Simulation summary

DFT (r2SCAN) predicts that Zn$_4$O$_2$NF (Cmcm) has an energy of formation of -1.29 eV per atom. r²SCAN+rVV10 predicts that ZnInTe (Cm) has a net moment of 0.00 μB per atom.